First-principles data

HgZnSeTe in R3m, In-on-Hg substitution (InHg), 1 in 7
functional: PW91
remark: doubtful: it includes the strain energy of another functional's geometry
substitution energy: -0.2 eV

Ti2Ru2IrRhAl2 in I4mm, Ni-on-Ir substitution (NiIr), 1 in 4
functional: DFT (LDA)
remark: doubtful: it includes the strain energy of another functional's geometry
substitution energy: 1.1 eV

Ge3Si3N8 in P-6, Bi-on-Ge substitution (BiGe), 1 in 6
functional: DFT-PBE
remark: doubtful: it includes the strain energy of another functional's geometry
substitution energy: 4.8 eV

YPdAl in P31m, Zn-on-Pd substitution (ZnPd) (9-fold site), 1 in 9
functional: DFT-PBEsol
substitution energy: 1.1 eV

NiSi2 in Fm-3m, Mn-on-Ni substitution (MnNi), 1 in 8
functional: PET-OMat-S (machine-learned potential)
substitution energy: 0.0 eV

TaSn3Se8, Nb substituting for Sn (site 1 of 2) in a sheet, 1 in 6
functional: DFT-r2SCAN
substitution energy: -1.6 eV

Al2CTe in R3m, Ga-on-Al substitution (GaAl) (4-fold site), 1 in 32
functional: DFT (LDA)
remark: doubtful: it includes the strain energy of another functional's geometry
substitution energy: 0.5 eV

Hf2ZrTiN4 in P-1, O-on-N substitution (ON) (next to 3 Hf, 1 Ti and 2 Zr), 1 in 16
functional: DFT-r2SCAN
substitution energy: -1.3 eV

SrHfSb2 in R-3m, Si-on-Sb substitution (SiSb), 1 in 14
functional: DFT-r2SCAN
substitution energy: 1.3 eV

TaSnSe4 in P-3m1, Nb-on-Ta substitution (NbTa), 1 in 4
functional: PBE+D3(BJ)
substitution energy: -0.1 eV

InGa2Al3N6 in P3m1, Pb-on-Al substitution (PbAl) (site 1 of 3), 1 in 9
functional: SevenNet-0+D3(BJ) (machine-learned potential)
substitution energy: 5.1 eV

Pt2Si in P31m, Pd substituting for Pt (11-fold site), 1 in 18
functional: MACE-MPA-0 (machine-learned potential)
substitution energy: -0.3 eV

Li2CdGeSe4 in I-42m, In-on-Cd substitution (InCd), 1 in 5
functional: DFT-PBE
remark: doubtful
substitution energy: 0.5 eV

Cd3MnTe4 in Pmm2, I-on-Te substitution (ITe) (next to 3 Cd and 1 Mn), 1 in 16
functional: DFT (LDA)
remark: doubtful: it includes the strain energy of another functional's geometry
substitution energy: 0.5 eV

K2HgO2 in I4/mmm, Al-on-Hg substitution (AlHg), 1 in 5
functional: PBE+D3(BJ)
remark: doubtful: it includes the strain energy of another functional's geometry
substitution energy: -2.0 eV

In2Te2S in Cm, Sn-on-In substitution (SnIn) (next to 1 S and 3 Te), 1 in 12
functional: PET-OMAD-S (machine-learned potential)
substitution energy: 0.7 eV

TiTaSi4 in F222, Ga-on-Si substitution (GaSi) (14-fold site), 1 in 24
functional: DFT-PBEsol
substitution energy: 0.4 eV

W3MoS8 in P-6m2, P-on-S substitution (PS) (site 2 of 4), 1 in 24
functional: r²SCAN+D3(BJ)
substitution energy: 2.0 eV

HfZrTi2O8 in Cmm2, Bi-on-Hf substitution (BiHf), 1 in 4
functional: r²SCAN+D3(BJ)-ATM
remark: doubtful: it includes the strain energy of another functional's geometry
substitution energy: 8.8 eV

LaPt3Si in Pmm2, Ga-on-Si substitution (GaSi), 1 in 6
functional: PET-MAD-S 1.6 (machine-learned potential)
substitution energy: 0.8 eV

MgZn3Te4 in Pmm2, Sb-on-Zn substitution (SbZn) (site 2 of 2), 1 in 12
functional: MACE-MPA-0 (machine-learned potential)
substitution energy: 2.1 eV

B1 TiC, Ta-on-Ti substitution (TaTi), 1 in 16
functional: DFT-PBE
remark: doubtful: it includes the strain energy of another functional's geometry
substitution energy: -0.1 eV

Pb2ZrTiO6 in I4mm, F-on-O substitution (FO) (site 2 of 3), 1 in 18
functional: LAK
remark: doubtful: it includes the strain energy of another functional's geometry
substitution energy: 0.0 eV

Cu3Sn in P6_3/mmc, Cd-on-Sn substitution (CdSn), 1 in 6
functional: DFT-PBEsol
remark: doubtful
substitution energy: 0.3 eV

In2Ga3PAs4 in Cm, Sn-on-Ga substitution (SnGa) (site 2 of 3), 1 in 9
functional: WC
remark: doubtful: it includes the strain energy of another functional's geometry
substitution energy: 0.8 eV

Sb2STe2 in P3m1, Cl-on-S substitution (ClS) (site 2 of 3), 1 in 9
functional: PBEsol+D3
remark: doubtful: it includes the strain energy of another functional's geometry
substitution energy: -0.4 eV

BaMgSe2 in R-3m, P-on-Se substitution (PSe), 1 in 14
functional: DFT-PBE
substitution energy: 2.7 eV

ScZnAlO4 in R3m, Si-on-Al substitution (SiAl), 1 in 4
functional: SevenNet-0 (machine-learned potential)
substitution energy: 2.5 eV

Mo3CrN4 in P-6m2, Cu-on-Cr substitution (CuCr), 1 in 4
functional: DFT-PBEsol
substitution energy: 2.8 eV

HgZnSSe in Pmm2, I-on-Se substitution (ISe), 1 in 8
functional: PET-OMat-S+D3(BJ) (machine-learned potential)
substitution energy: 0.1 eV

InGa2P3 in Cm, Sn-on-P substitution (SnP) (next to 3 Ga and 1 In), under -3.6% of biaxial strain in the (11-20) plane ({110} on the underlying cubic axes), 1 in 12
functional: DFT-PBE
substitution energy: 2.0 eV

CoNiF4 in Cmmm, Cr-on-Co substitution (CrCo), 1 in 4
functional: DFT-PBE
remark: doubtful
substitution energy: -2.0 eV